{"formula": "LiCdHgGaTe4", "sg": "I-4", "xc": "DFT (r2SCAN)", "effective mass of electrons [m_e]": 0.12}
{"formula": "Ba4Mg4AsP3O2", "sg": "Amm2", "xc": "DFT-PBEsol", "remark": "doubtful: the gap is so narrow that the bands may be inverted", "effective mass of electrons [m_e]": 0.15}
{"formula": "InGa3Al2As2Sb4", "sg": "P1", "xc": "DFT (r2SCAN)", "effective mass of electrons [m_e]": 0.05}
{"formula": "SrPb2O2Cl2", "sg": "C2/m", "xc": "HISS", "effective mass of electrons [m_e]": 0.55}
{"formula": "Pb4S2SeTe", "sg": "R-3m", "xc": "SOGGA", "effective mass of electrons [m_e]": 0.13}
{"formula": "Ti3SiO8", "sg": "P3m1", "xc": "DFT (r2SCAN)", "effective mass of electrons [m_e]": 1.31}
{"formula": "CaOBr", "sg": "C2/m", "case": "ultrathin sheet, 1 layer", "xc": "DFT (LDA)", "effective mass of electrons [m_e]": 0.93}
{"formula": "HfS2", "sg": "R-3m", "case": "sheet, 3 layers", "xc": "HSEsol", "effective mass of electrons [m_e]": 0.41}
{"formula": "xenotime-type ScAsO4", "xc": "DFT (r2SCAN)", "effective mass of electrons [m_e]": 0.55}
{"formula": "Pb2Bi2S5", "sg": "P-3m1", "xc": "v2-sregTM", "effective mass of electrons [m_e]": 0.25}
{"formula": "CsK2HSe2O8", "sg": "Cm", "xc": "DFT-PBEsol", "effective mass of electrons [m_e]": 0.60}
{"formula": "TaOsSb", "sg": "F-43m", "xc": "OFR2", "effective mass of electrons [m_e]": 0.32}
{"formula": "SrBe2PAs", "sg": "I4mm", "xc": "DFT-PBEsol", "effective mass of electrons [m_e]": 0.60}
{"formula": "CsRbPb2Br6", "sg": "P4/mmm", "xc": "SCAN", "effective mass of electrons [m_e]": 0.22}
{"formula": "ordered CsI1.5Br0.5", "sg": "Cm", "xc": "mTASK", "remark": "doubtful", "effective mass of electrons [m_e]": 2.01}
{"formula": "Ra2TeF2", "sg": "I4/mmm", "xc": "r²SCAN+D3(BJ)-ATM", "effective mass of electrons [m_e]": 0.66}